tetragonal Y3ZnIn2 (#123) | r²SCAN | Y 4d PDOS per atom integrated over occupied states: 2.2 | Y 4d-band center vs. E_F (occupied states): -1.87 eV | Zn 3d PDOS per atom integrated over occupied states: 9.9 | Zn 3d-band center vs. E_F (occupied states): -7.26 eV | In 5s PDOS per atom integrated over occupied states: 1.2 | In 5s-band center vs. E_F (occupied states): -5.83 eV